First-principles data

Crystal & Space group & Theory & Volume per atom [Å3/atom] \\
\hline
ordered Sr0.5Ca0.5CuGa & P-3m1 & MACE-MPA-0 (machine-learned potential) & 22.4 \\